KSmP4O12 in C2/c, monoclinic | DFT-r2SCAN | potassium electric field gradient (Vzz) -1.20 ×10²¹ V/m² | η of the EFG at K 0.38 | magnitude of the K quadrupole coupling constant 1.75 MHz | highest nuclear quadrupole resonance frequency of potassium 0.894 MHz
SrCrO(AsO4) in C2/c, monoclinic | r2SCAN+U | strontium electric field gradient (Vzz) 10.6 ×10²¹ V/m² | η of the EFG at Sr 0.57 | magnitude of the Sr quadrupole coupling constant 78.2 MHz | highest nuclear quadrupole resonance frequency of strontium 12.7 MHz | chromium electric field gradient (Vzz) -15.6 ×10²¹ V/m² | η of the EFG at Cr 0.18